{"formula": "CuLa2Mg4Ni", "sg": "Amm2", "xc": "r²SCAN", "phonon-limited resistivity at 300 K [μΩ cm]": 44.0}
{"formula": "Hf2GaSb3", "sg": "P-4m2", "xc": "PBEsol + spin-orbit coupling", "phonon-limited resistivity at 300 K [μΩ cm]": 34.0}
{"formula": "CoNi5", "sg": "Cmmm", "xc": "GGA-PBEsol", "phonon-limited resistivity at 300 K [μΩ cm]": 1.9}
{"formula": "fluorite-type PtSn2", "sg": "Fm-3m", "xc": "PBEsol + spin-orbit coupling", "phonon-limited resistivity at 300 K [μΩ cm]": 15.0}
{"formula": "MnPtTi2", "sg": "P4/mmm", "xc": "r²SCAN", "phonon-limited resistivity at 300 K [μΩ cm]": 26.0}
{"formula": "LaRh", "sg": "Cmcm", "xc": "r²SCAN", "phonon-limited resistivity at 300 K [μΩ cm]": 29.0}
{"formula": "Ca3PtAl3Ge2", "sg": "P-62m", "xc": "PBEsol + spin-orbit coupling", "phonon-limited resistivity at 300 K [μΩ cm]": 31.0}
{"formula": "Ge4Ni3PdY2", "sg": "P-4m2", "xc": "r²SCAN", "phonon-limited resistivity at 300 K [μΩ cm]": 23.0}
{"formula": "Al2BRu2Y", "sg": "P4/mmm", "xc": "r²SCAN", "phonon-limited resistivity at 300 K [μΩ cm]": 26.0}
{"formula": "kagome LuSn6V6", "xc": "PBEsol + spin-orbit coupling", "phonon-limited resistivity at 300 K [μΩ cm]": 84.0}
{"formula": "LaNi2Si2", "sg": "I4/mmm", "xc": "r²SCAN", "phonon-limited resistivity at 300 K [μΩ cm]": 27.0}
{"formula": "MnP-type TeZr", "xc": "PBEsol + spin-orbit coupling", "phonon-limited resistivity at 300 K [μΩ cm]": 73.0}
{"formula": "Sc3Zr3IrTe2", "sg": "P-62m", "xc": "PBEsol + spin-orbit coupling", "phonon-limited resistivity at 300 K [μΩ cm]": 91.0}
{"formula": "L12 Cu3Ag", "sg": "Pm-3m", "xc": "r²SCAN", "phonon-limited resistivity at 300 K [μΩ cm]": 2.5}
{"formula": "Al2MgRh4Sc", "sg": "P4/mmm", "xc": "r²SCAN", "phonon-limited resistivity at 300 K [μΩ cm]": 4.7}
{"formula": "A15 Mo3Al", "sg": "Pm-3n", "xc": "r²SCAN", "phonon-limited resistivity at 300 K [μΩ cm]": 21.0, "measured": "resistivity = 45.9 μΩ cm (293 K)"}